Calculated properties

With r2SCAN on HSE06 geometries, we obtain for a defect pair of carbon-site nitrogen and carbon-site phosphorus in 4H-silicon carbide (4H polytype, charge +1, spin 1/2, on the hexagonal site of C and the hexagonal site of C, about C1 symmetry, nucleus: N with 4 Si at 1.88 to 1.90 Å, part of the defect, 1.88 Å from the atom with the most spin) (remark: sensitive to the k-mesh; in a test radical the isotropic part was over 25% off the all-electron value) an isotropic ¹⁴N hyperfine coupling a of 53.0 MHz and an axial ¹⁴N hyperfine coupling b (A∥ = a + 2b) of 1.48 MHz.

With r2SCAN + spin-orbit coupling + Boltzmann transport with a constant relaxation time, we obtain for TaNiB2 in Pnma, No. 62 (structure optimized with r2SCAN, axes chosen so that c > a > b) (remark: the same calculation in r2SCAN missed its lab check on Hall coefficients for a constant mean free path; a component's sign depends on the scattering that is assumed; so anisotropic that a polycrystal's value can lie far from the mean) an ordinary weak-field Hall coefficient at 295 K (negative if electron-like) (field along a) of 0.529 ×10⁻¹⁰ m³/C, an ordinary weak-field Hall coefficient at 295 K (negative if electron-like) (field along b) of 8.83 ×10⁻¹⁰ m³/C, an ordinary weak-field Hall coefficient at 295 K (negative if electron-like) (field along c) of -0.553 ×10⁻¹⁰ m³/C and an ordinary weak-field Hall coefficient at 295 K (negative if electron-like) (averaged over directions) of 2.94 ×10⁻¹⁰ m³/C.

Calculations on an O atom (bonded to 3 In and 1 Zn; 3.10 Å from the defect) at an O vacancy holding one H (charge -1; as H on metal; the missing O was bonded to 1 In, 1 Ga and 2 Zn; nearest metals Zn at 1.6 Å, In at 2.0 Å, In at 2.2 Å, Zn at 2.3 Å and Ga at 3.0 Å) in In-Ga-Zn oxide (amorphous, 4:2:3 metal atomic ratio) with HSE06 on r2SCAN geometries (remark: such values missed their lab check; a learned potential made the glass; it may ionize in a larger cell; metals trap two of the electrons, and in HSE06 such forms are almost never as stable as charge +1) yield a quadrupole coupling C_Q of ¹⁷O of 2.81 MHz.

With LAK + Landauer transport, we obtain for the Σ43 (335)[1-10] symmetric tilt grain boundary in fcc Ag (remark: the same calculation in r2SCAN missed its lab check; a lower structure may exist; may depend on the cell's size) a specific resistance of 0.118 fΩ m², a mean electron reflection probability of 9.26 % and a Landauer conductance per area of 0.7872 ×10¹⁵ S/m².

Calculations on a surface W atom (bonded to 3 N; 0.3 Å below the surface's top heavy atom; one of 8 alike) of bare tetragonal W2N(001), of the β-Mo2N type with r2SCAN+rVV10 (remark: the surface is metastable, as it has a lower form) yield a shortest bond length W-N of 2.01 Å and a longest bond length W-N of 2.16 Å.

With r2SCAN+rVV10//rev-vdW-DF2, we obtain for the reaction NHN* → NH* + N* on Ir(111) (remark: the same calculation in rev-vdW-DF2 missed its lab check) an activation barrier from the adsorbed reactant of 1.25 eV.

Calculations on the reaction [C4H12NSi]H* + MoCl5 → [C4H12NSi]MoCl4* + HCl at a full inhibitor layer of bis(dimethylamino)dimethylsilane (bound by SiMe2(NMe2)2 + 2 H* → SiC4H13N* + C2H7N; 2.0 per nm²), less one molecule per cell, on OH-terminated a-WO3 (4.1 OH/nm²) as a model for tungsten native oxide (1.46 nm² periodic slab model) with rev-vdW-DF2//r2SCAN+rVV10 (remark: not checked against measurements; from a constrained structure, not a true saddle; one patch of a glass that a learned potential made) yield a transition-state energy (relative to the separated reactants) of 1.86 eV and an activation barrier (from the adsorbed state) of 3.46 eV.

With rev-vdW-DF2, we obtain for the band of the O-H stretch of OH bonded to two Hf (4 modes per cell) at the reacting site before the step O-H* + HfCl4 → O-HfCl3* + HCl on hydroxylated m-HfO2(001) surface at a bridging OH coverage of 7.6 nm⁻² (slab model with a cell area of 1.1 nm²) a mean length of the stretching bonds of 0.971 Å.